Simulation summary

the (001) Ta3Pd2 surface (space group #139) was studied in DFT-r2SCAN, where its specific surface energy equals 1.83 J/m^2.
Mn2Fe4Ga2H (space group #123) was studied in DFT-r2SCAN, where its average volume per atom equals 11.3 Å3/atom.
the (103) Zr4CuGe surface (space group #97) was studied in DFT-r2SCAN, where its specific surface energy equals 1.95 J/m^2.
Sr3Ni3Ga4 (space group #160) was studied in DFT-r2SCAN, where its average volume per atom equals 21.3 Å3/atom.
Within DFT-r2SCAN, Hf16Al24C32Cl (space group #156) (NM calculation) is found to have an E_f of -0.54 eV/atom.
CdHfO3 (space group Pnma) was studied in DFT-r2SCAN, where its STH level depth equals 1.46 eV and its self-trapping energy of the hole polaron equals 0.481 eV.
Mg2Cd2Te3S (space group #5) was studied in r²SCAN+rVV10, where its magnetic moment per atom equals 0.00 μB per atom.
Within DFT-r2SCAN, Y16Rh15In (space group #225) is found to have a magnetic moment per atom of 0.00 μB per atom.
La2ZnO4 (space group #64) was studied in r²SCAN+rVV10, where its surface energy weighted by Wulff facet area fractions equals 1.17 J/m^2, its area fraction of the dominant facet family in the Wulff shape equals 31 %, its particle flatness (Wulff model) equals 1.05, its elongation of the equilibrium crystal habit equals 1.14, its sphericity (Wulff construction) equals 0.951 and its formation energy of a 5-nanometer particle equals -2.975 eV/atom.
Within DFT-r2SCAN, the (14-50) W6Mo surface (space group #148) is found to have a work function Φ of 4.78 eV.
Within r²SCAN+rVV10, Nb2C (space group #164) is found to have an average volume per atom of 14.0 Å3/atom.
Interstitial Ni in Bi3ScO6 (space group R-3) was studied in r²SCAN, against HSE06's band edges, where its donor depth below E_c equals 1.19 eV, its acceptor energy level E_A measured from the top of the valence band equals 2.63 eV and its deepest defect level measured from the nearest band edge equals 1.19 eV.
GdScO3 (space group #62) was studied in r²SCAN+U ΔSCF, scaled to measurement, where its estimated lowest 4f→5d absorption energy of Ce³⁺ equals 3.57 eV.
the (10-11) PdAu2Te6 surface (space group #162) was studied in optB86b-vdW, where its specific surface energy equals 0.54 J/m^2.
Within r²SCAN+rVV10, Tl3HoSe3 (space group P21/m) is found to have a calculated density of 7.77 g cm⁻³ and an E_hull (compound itself excluded from the hull) of 7 meV/atom.
Within DFT-r2SCAN, Mn6GeSi (space group #12) is found to have an average volume per atom of 13.4 Å3/atom.